DFT results

[r2SCAN+rVV10] amorphous SiOₓ with x = 1.5 (modelled as Si44O66), reaction Si-O + HF → Si-F + H-O of one molecule with one Si-O bond, at one 1.64 Å bond picked as typical, with the attacked Si bonded to 4 O, and the leaving O to 2 Si at an angle of 124° to the bond, in the product (remark: the glass is a bond-switching model): net Bader charge of the silicon atom under attack = 3.26 e, atoms-in-molecules (AIM) net charge of the leaving oxygen = -1.45 e, Bader charge on the F atom of the molecule = -0.88 e, AIM charge on the hydrogen atom being transferred = 0.65 e
[DFT-r2SCAN] amorphous Ga2O3, O atom (bonded to 3 Ga; 2.68 Å from the defect) at an O vacancy holding one H (charge -1; as H on metal; the missing O was bonded to 3 Ga; nearest metals Ga at 1.7 Å, Ga at 1.9 Å, Ga at 2.2 Å, Ga at 2.7 Å and Ga at 3.2 Å) (remark: such values missed their lab check; a learned potential made the glass; metals trap two of the electrons, and in HSE06 such forms are almost never as stable as charge +1): ¹⁷O quadrupolar coupling constant C_Q = 5.81 MHz, η (EFG) = 0.59
[r2SCAN-D4/SMD//B3LYP-D4] aqueous cleavage of the Si-Si bond of SiH2-SiH2 in the ring SiH2(SiH2)5 (a cluster model of amorphous silicon) by water, in neat water with 3 additional explicit waters, associative route (remark: this method missed its lab check): largest free energy barrier at 25 °C measured from the reactants or any preceding minimum = 120.4 kJ mol⁻¹, log10 k (Eyring, per bond, k in s⁻¹, 25 °C, pure water) = -8.3
[r2SCAN+rVV10] antipolar orthorhombic Pbca HfO2 with an aluminum cation fraction of 6.25% and a compensating oxygen-vacancy concentration of 1.56% of O sites, epitaxially strained to the (001) plane of the polar phase at +2% biaxial strain, in its own lowest-energy orientation, single Hf30Al2O63 SQS (remark: not checked against measurements): total energy difference with respect to the Pca2_1 ferroelectric film = 0.2 meV per formula unit
[r2SCAN+rVV10] ZnO (wurtzite), Ca content 25% of cation sites, (0001) film, εxx = εyy = +1%, single SQS cell (Zn36Ca12O48): cell volume per cation = 25.72 Å3, c/a ratio = 1.505, u_avg (wurtzite internal parameter) = 0.4017, average in-plane normal stress, (σ1 + σ2)/2, tension positive = 1.4 GPa
[HSE06+D3(BJ)//r2SCAN+rVV10] Zn_2 on clean monoclinic HfO2(-111), no reaction with the surface (remark: the same calculation in r2SCAN+rVV10 missed its lab check; the program warned about an electronic state): energy of the heaped or upright form less the flat-lying form = 0.12 eV
[r2SCAN on r2SCAN+rVV10 geometries] amorphous SiO2 of ordinary density, built by bond switching, reaction Si-O + H2O → Si-OH + H-O of one molecule with one Si-O bond, at one 1.62 Å bond picked as typical, with the attacked Si bonded to 4 O, and the leaving O to 2 Si at an angle of 157° to the bond (remark: the same calculation in r2SCAN+rVV10 missed its lab check on reaction energies; the glass is a bond-switching model): ΔEr with respect to the isolated gas molecule and the empty glass host (exothermic if < 0) = 0.70 eV
[HSE06 on r2SCAN+rVV10 geometries] an NbOI2-type monolayer of NbOBr2, relaxed from a polar start (remark: not checked against measurements): valence band maximum relative to the vacuum above (at X) = -6.425 eV, vacuum-aligned CBM at Y (top-side vacuum reference) = -4.603 eV
[r2SCAN+rVV10] free-standing (100)-oriented anatase TiO2 film (I41/amd, 8 cation layers thick), 2×1 cell, with 4 × (O replaced by 2 F) on each face per 72 Å² cell (remark: not checked against measurements): Δd_1,2/d_bulk (cation layers counted from the surface, average of both surfaces) = 8.8 %, Δd_2,3/d_bulk (cation layers counted from the surface, average of both surfaces) = -5.8 %, Δd_3,4/d_bulk (cation layers counted from the surface, average of both surfaces) = 4.8 %, Δd_4,5/d_bulk (cation layers counted from the surface, average of both surfaces) = -4.3 %
[ωB97X-D3(BJ)] post-reaction complex in the gas-phase reaction of H2O with Si(OCH3)(OSiH3)3 to give CH3OH and Si(OH)(OSiH3)3, singlet; second reactant: a molecular model of a methoxy group; surface modeled: silica: entropy change from the isolated reactants at 298 K and 1 bar = -158.4 J/(mol K), Σq_Hirshfeld (atoms of reactant 1) = 0.05 e
[r2SCAN on r2SCAN+rVV10 geometries] hydrogenated amorphous silicon carbonitride (SiCN:H) with 21% H (modelled as Si46N32C26H28), one N2 molecule, at one cell's lowest site, centred 1.79 Å from the nearest atom of the undisturbed glass, closest contact N to H 2.41 Å (remark: not checked against measurements; the glass is a bond-switching model; bonds of the glass change; for the intact gas, which may also react with the glass; counted from a lower form of the glass): dissolution energy (referenced to the free gas, negative if favorable) = 0.03 eV
[ωB97M-V//ωB97X-D3(BJ)] gaseous MnH(CO), name: carbonylhydridomanganese: weight of Mn-centered 3d orbitals in the vertical-ionization hole orbital = 44 %, weight of C-centered 2p orbitals in the vertical-ionization hole orbital = 34 %, weight of O-centered 2p orbitals in the vertical-ionization hole orbital = 18 %, vacated-MO fraction outside the free atoms' occupied AO shells (vertical ionization) = 5 %, hole-orbital RMS radius (vertical ionisation) = 1.5 Å
[DD-RSH-CAM] silicon carbodiimide nitride (Si2CN4) in Aea2, Mg-for-Si substitution: highest stable charge state = 4 e, lowest stable charge state = -2 e
[HSE06 on r2SCAN+rVV10 geometries] perovskite BaTiO3 with 2 Sn for Ti in 8 formula units, one quasi-random cell, stress-free, space group Cm (remark: not checked against measurements): calculated Eg = 4.09 eV
[DFT-r2SCAN] amorphous ternary oxide containing indium and zinc in a mole ratio of 2 to 1, In atom (bonded to 6 O at 2.11 to 2.28 Å), melt-quench model no. 2, without defects (remark: such values missed their lab check, which had only other elements; a learned potential made the glass): quadrupole coupling constant C_Q of ¹¹⁵In = 66 MHz, η (EFG) = 0.60
[r2SCAN+rVV10] unpassivated, adsorbate-free Si(001) surface, 2×1, reaction PH3(g) → PH2* + H* (dissociative adsorption) at the two atoms of one dimer (bare Si and bare Si), slab model with a 2.36 nm² lateral cell: ZPE correction to the activation barrier, relative to the adsorbed state = -0.10 eV, zero-point vibrational contribution to the energy of the activated complex, relative to the separated reactants = 0.00 eV, zero-point correction to E_ads before reaction = 0.10 eV, change in zero-point energy from the separated reactants to the product = 0.06 eV
[harmonic transition-state theory on RPBE//rev-vdW-DF2] RhCl(CO)2* → RhCl(CO)* + CO* on Rh(111) precovered with 6.0 Cl atoms/nm², slab area 1.01 × 10⁻¹⁴ cm² per cell (remark: an adsorbed state may be short-lived; may be too fast, as any rise to the separated fragments isn't counted): log10 kf(200 °C) in s⁻¹ = 7.2, log10 kf(300 °C) in s⁻¹ = 8.2, log10 kf(400 °C) in s⁻¹ = 8.9
[LAK ΔSCF on r2SCAN geometries] amorphous indium gallium zinc oxide with an atomic ratio of In:Ga:Zn = 2:1:2, O atom (neighbours Zn at 1.98 Å (which has 4 O), Zn at 2.03 Å (4 O), In at 2.18 Å (6 O), In at 2.23 Å (6 O)), melt-quench model no. 2, without defects (remark: not checked against measurements; a learned potential made the glass): O 1s core-level binding energy shift relative to the O average in the defect-free film = -0.01 eV
[rev-vdW-DF2//r2SCAN+rVV10] native oxide of tungsten, modeled as amorphous WO3 with 4.1 OH per nm², trimethoxy(propyl)silane adsorbed, 1.46 nm² of surface per supercell (remark: not checked against measurements; one patch of a glass that a learned potential made): molecular ΔE_ads (negative for binding) = -1.13 eV
[optB86b-vdW] a parallel bilayer of boron phosphide on WS2 sliding from AbA Bc to AbA Ca stacking, sites lettered from the bottom, anions in capitals, strained to a common lattice (remark: not checked against measurements; sensitive to the choice of valence shells): interlayer binding energy (in AbA Bc stacking) = 25.00 meV/Å²
[one-shot HSE06 on r2SCAN+rVV10 orbitals and geometries] slab model of the orthorhombic Pca21 Hf0.5Zr0.5O2 (101) surface (free-standing, 8 cation layers), polar c axis, layer-by-layer Hf/Zr ordering, OH⁻ and H⁺ adsorbed on the positive and negative faces respectively, each at 1 per 37 Å² (remark: not checked against measurements; sensitive to the arrangement of H): ionisation potential shift relative to the clean slab (measured from the bulk valence band maximum, averaged over the two faces) = -0.45 eV
[B2GP-PLYP-D3(BJ)//ωB97X-D3(BJ)] gaseous InS⁺, triplet, cation of: indium monosulfide (remark: the singlet is spin-contaminated, so the true gap is probably about twice this): E(singlet) − E(triplet) = 0.54 eV
[ωB97M-V/SMD//B3LYP-D4 with no outer waters] aqueous [Sc(H3SiO4)(H2O)5]²⁺, octahedral, singlet, ligand bound by 1 O, protonated at O ×3; ligand, in any protonation state: silicate: Wiberg bond index between Sc and the ligand O atom = 0.78, lowest Sc–OH2 Wiberg bond index = 0.33, maximum scandium–water bond order (Wiberg) = 0.37
[DFT-HSE06] cubic indium oxide, Mn-for-In substitution, Wyckoff position 24d, coordinated by 6 O at an average distance of 2.19 Å (remark: less sure for a partly filled d or f shell; a charge may not be stable; the carriers may be the host's own; the host's gap may be too narrow; this method missed its lab check): transition level ε(2+/1+) measured from the VBM = 0.11 eV, transition level ε(2+/1+) measured down from the CBM = 2.49 eV
[ωB97M-V//ωB97X-D3(BJ)] gaseous PtO(OH)⁺, cation of: hydroxooxoplatinum: spin multiplicity of the ground state = 1
[ωB97M-V/C-PCM//B3LYP-D4] aqueous cleavage of the Sn-O bond of Sn(CH3)(OH)2-OSn(OH)2CH3 (a cluster model of a tin-oxo resist) by F⁻, microsolvated by 3 extra waters, 1 mol/L etchant, metal binds the entering ligand first (remark: this method missed its lab check; includes the metal's uptake of water; the metal may hold too few waters; forms with a further bridge, which can be much lower, were left out): free energy of the pre-reaction complex with respect to the isolated reactants at 25 °C = 8.8 kJ mol⁻¹, Gibbs free energy of the intermediate (bond intact, new non-water ligand on the metal) relative to the separated reactants at 25 °C = -54.2 kJ mol⁻¹, Gibbs free energy change ΔG on going from the separated reactants to the second TS (Sn–O scission) at 25 °C = -12.0 kJ mol⁻¹, Gibbs energy ΔG of the post-reactive complex relative to the reactants at infinite separation (25 °C) = -14.9 kJ mol⁻¹
[transition-state theory on optB88-vdW//r2SCAN+rVV10] bare Mo(110), H2 adsorbed on a full inhibitor layer of benzenethiol (bound by PhSH → C6H5* + S* + ½ H2; 2.0 per nm²), 1.54 nm² cell (remark: r2SCAN+rVV10 missed its lab check on layers' densities and losses): Arrhenius E_des for intact molecular desorption at 250 °C = 0.00 eV, log10 k_des (k_des in s⁻¹) for desorption of the intact molecule at 150 °C = 12.7, log10 k_des (k_des in s⁻¹) for desorption of the intact molecule at 250 °C = 12.7, log10 k_des (k_des in s⁻¹) for desorption of the intact molecule at 350 °C = 12.7, log10 k_des (k_des in s⁻¹) for desorption of the intact molecule at 450 °C = 12.7
[r2SCAN on HSE06 geometries] InGaZnO4 in P2/m, vacancy of Ga next to a vacancy of O, Ga and Zn ordered in rows, charge 0, spin 1/2, on the O site with 2 Ga and 2 Zn at a mean 1.99 Å, about C1 symmetry, nucleus: In with 6 O at 2.10 to 2.26 Å, 4.75 Å from the atom with the most spin (remark: the isotropic part lacks core polarization): indium-115 isotropic HFC constant = -24.1 MHz, axial component of the ¹¹⁵In hyperfine tensor, (A∥ − a_iso)/2 = 0.62 MHz
[r2SCAN on r2SCAN+rVV10 geometries] clean (010)-oriented NiSi surface (Pnma convention, b shorter than a and c), surface Si atom (bonded to H, 4 Ni and Si; 0.2 Å above the adsorbate-free surface's top heavy atom) beside reacted EtSH (split into C2H5S (on Si) and H (on Si)), coverage 0.89 × 10¹⁴ cm⁻² (remark: the thin slab distorts; the surface is metastable, as it has a lower form; other products may be lower): ground-state Bader charge of Si = 0.95 e, net Bader charge of the core-ionized silicon atom, core-hole charge included = 0.03 e
[LAK] La2Rh3Si5 in Ibam, r2SCAN-relaxed structure, c < a < b: ballistic-limit conductance per cross-sectional area, current crossing the (111) plane = 0.316 ×10¹⁵ S/m²
[r2SCAN+rVV10] slab model of the orthorhombic Pca21 ZrO2 (100) surface (free-standing, 6 cation layers), unpassivated film, in-plane lattice biaxially strained by -1.5%, c is the polar axis (remark: not checked against measurements; the k-mesh can miss a band edge): ionization energy averaged over both surfaces = 7.72 eV, mean electron affinity of the two faces = 3.59 eV, calculated Eg (counting any surface states) = 4.13 eV
[ωB97M-V//ωB97X-D3(BJ)] the gas-phase dissociative electron attachment e⁻ + CHF2OCH3 → CH3OCF2⁻ (rearranged) + H, parent molecule: difluoromethyl methyl ether (remark: not checked against measurements): minimum energy thermochemically required for the reaction at 0 K = 0.48 eV